Simulation summary

According to r2SCAN+rVV10, a surface O atom (bonded to H, Ga and In; level with the adsorbate-free surface's top heavy atom) beside reacted HCOOH (split into CHO2 (on In and Zn) and H (on O)) on InGaZnO4 (amorphous, bare surface) (adsorbed at an areal density of 0.86/nm²) (remark: one small patch, and a learned potential made the glass; other products may be lower) has a bond length d(O-H) of 0.96 Å, a bond length d(O-Ga) of 1.87 Å and a bond length d(O-In) of 2.14 Å.
At the r2SCAN+rVV10//rev-vdW-DF2 level, the loss of one O atom from adsorbed HCOOH to the Ru(0001) surface, leaving CHOH* and O* (remark: the same calculation in rev-vdW-DF2 missed its lab check) shows an activation energy from the adsorbed reactant of 0.55 eV and an ETS relative to the gas-phase reactant of -0.47 eV.